Simulation summary

Compound & Symmetry & Theory & Result \\
\hline
triclinic O6 Ra1 Sr2 & P$\bar{1}$, triclinic & r²SCAN & formation energy per atom -2.04 eV/atom \\
monoclinic Ge4 Sc5 Se14 (001) surface & C2/m, monoclinic & r²SCAN+rVV10 & surface formation energy 0.14 J/m2 \\